Computed values

We ran r2SCAN meta-GGA on TaCo2B3 in Pnma (remark: metallic, and in good metals electrons carry most of the heat) and found that its Pugh's ratio B/G is 1.50, its P-wave velocity VP is 7.26 km/s, its transverse acoustic velocity is 4.31 km/s, its average sound velocity is 4.78 km/s, its θD is 688 K and its minimum lattice thermal conductivity is 2.1 W/(m K).
When FNPd in P-1, triclinic is calculated with r²SCAN+rVV10, the Pugh's ratio B/G is 3.05, the P-wave velocity VP is 3.57 km/s, the transverse acoustic velocity is 1.71 km/s, the average sound velocity is 1.92 km/s, the θD is 239 K and the minimum lattice thermal conductivity is 0.68 W/(m K).
We ran r2SCAN meta-GGA on Fe2GaRh4Zn in P4/mmm, tetragonal (remark: metallic, and in good metals electrons carry most of the heat) and found that its Pugh's ratio B/G is 2.03, its P-wave velocity VP is 5.92 km/s, its transverse acoustic velocity is 3.23 km/s, its average sound velocity is 3.60 km/s, its θD is 452 K and its minimum lattice thermal conductivity is 1.2 W/(m K).
When Ba6Ga2O in P2_1/c, monoclinic is calculated with r2SCAN meta-GGA (remark: metallic, and in good metals electrons carry most of the heat), the Pugh's ratio B/G is 1.79, the P-wave velocity VP is 2.63 km/s, the transverse acoustic velocity is 1.49 km/s, the average sound velocity is 1.65 km/s, the θD is 146 K and the minimum lattice thermal conductivity is 0.27 W/(m K).
When C24H28Nd2O26 in P-1, triclinic is calculated with r²SCAN+rVV10, the Pugh's ratio B/G is 2.32, the P-wave velocity VP is 4.78 km/s, the transverse acoustic velocity is 2.50 km/s, the average sound velocity is 2.80 km/s, the θD is 394 K and the minimum lattice thermal conductivity is 1.2 W/(m K).
We ran r2SCAN meta-GGA on Ag4BaMg8 in I4/mmm, tetragonal (remark: metallic, and in good metals electrons carry most of the heat) and found that its Pugh's ratio B/G is 3.11, its P-wave velocity VP is 3.94 km/s, its transverse acoustic velocity is 1.87 km/s, its average sound velocity is 2.10 km/s, its θD is 223 K and its minimum lattice thermal conductivity is 0.54 W/(m K).
We ran r2SCAN meta-GGA on Al2LaPtRh in P4/nmm, tetragonal (remark: metallic, and in good metals electrons carry most of the heat) and found that its Pugh's ratio B/G is 3.27, its P-wave velocity VP is 4.54 km/s, its transverse acoustic velocity is 2.11 km/s, its average sound velocity is 2.38 km/s, its θD is 265 K and its minimum lattice thermal conductivity is 0.68 W/(m K).
We ran r2SCAN meta-GGA on BCoNi in Fmmm, orthorhombic (remark: metallic, and in good metals electrons carry most of the heat) and found that its Pugh's ratio B/G is 2.12, its P-wave velocity VP is 7.21 km/s, its transverse acoustic velocity is 3.88 km/s, its average sound velocity is 4.33 km/s, its θD is 629 K and its minimum lattice thermal conductivity is 2.0 W/(m K).